DFT results

ordered Ge0.5Si0.5C (R3m, rhombohedral), neutral Si-site vacancy (VSi), cell size N_atoms = 28 by HSEsol => calculated largest gap near EF 0.709 eV, calculated energy of the lowest unoccupied state relative to the highest occupied state 0.357 eV
YScAlInN4 (P2/m), neutral Y-on-Sc antisite, 32-atom cell by evGW0@r2SCAN => calculated largest gap near EF 2.433 eV, calculated energy of the lowest unoccupied state relative to the highest occupied state 2.433 eV
CuI, neutral I-on-Cu antisite in a sheet, 36-atom cell by r2SCAN+D3(BJ)-ATM (remark: doubtful: the moment doesn't fit the electron count, so bands are partly filled on this k-mesh) => calculated largest gap near EF 1.960 eV, calculated energy of the lowest unoccupied state relative to the highest occupied state 0.000 eV
Sn3GeO8 (Cm), neutral O vacancy (site 5 of 8), 36-atom cell by DD-r2SCANH => calculated largest gap near EF 3.759 eV, calculated energy of the lowest unoccupied state relative to the highest occupied state 3.759 eV
HgZnS2 (Pm) by HSE03 => calculated largest gap near EF 1.188 eV, calculated energy of the lowest unoccupied state relative to the highest occupied state 1.188 eV
AgVF6 (C2/m, monoclinic) by DD-RSH-CAM => calculated largest gap near EF 3.646 eV, calculated energy of the lowest unoccupied state relative to the highest occupied state 3.646 eV
Sr3Lu4O9 (R3), Er substituting for Lu (site 1 of 4), 1 in 8 by HSE06 (remark: doubtful) => calculated largest gap near EF 5.058 eV
ordered In0.5Al0.5N (P3m1, trigonal), neutral N-site vacancy (VN) (next to 3 Al and 1 In), cell size N_atoms = 36 by DD-r2SCANH => calculated largest gap near EF 2.497 eV, calculated energy of the lowest unoccupied state relative to the highest occupied state 0.000 eV; vs experiment: In0.5Al0.5N (alloy, wurtzite, P63mc): optical gap 2.56 eV (film, sputtered on sapphire, degenerate n-type 10^20-10^21 cm-3, Burstein-Moss shifted)